{"formula": "Ga2TiZr2", "sg": "P4/mbm, no. 127", "case": "(1 0 0)-oriented surface, 7.0 Å film", "xc": "r2SCAN", "net spin moment [Bohr magnetons per atom]": 0.5}
{"formula": "Co4TiGe6", "case": "slab cut parallel to the (100) plane, about 9 Å thick (on the ordered crystal's own axes), with Ir for the outermost Co", "xc": "HSE06", "electron work function [eV]": 4.8}
{"formula": "Sn2Au3RuEr2", "sg": "P-4m2, no. 115", "xc": "HSE06", "density of states within about 0.4 eV of the Fermi energy [states/eV per atom]": 0.345, "spin polarisation near the Fermi level [%]": -1.01, "largest single-site spin moment (m_max) [μ_B]": 3.019}
{"formula": "CrLiBr4", "sg": "P2/m, no. 10", "xc": "LDA+U", "mh* (harmonic average over directions) [m₀]": 1.211, "largest single-site spin moment (m_max) [μ_B]": 3.212}
{"formula": "Zr7C2N5", "sg": "C2/m, no. 12", "case": "neutral V(Zr) (site 3 of 4), 42-atom cell, from the pure elements", "xc": "r2SCAN", "formation energy [eV]": 5.7}
{"formula": "InZnSr4", "sg": "P4/mmm, no. 123", "case": "neutral B(i), 24-atom cell, from the pure elements", "xc": "PBEsol", "formation energy [eV]": 1.6}
{"formula": "ordered PtSe1.5Te0.5", "sg": "P2/m, no. 10", "case": "free-standing 2D crystal, 1 layer", "xc": "BEEF-vdW", "calculated direct band gap [eV]": 0.883}
{"formula": "SnInSb", "sg": "R3m, no. 160", "case": "Tl(In) (site 1 of 2), 1 in 8", "xc": "PET-MAD-S 1.6 (machine-learned potential)", "substitutional energy [eV]": -0.2}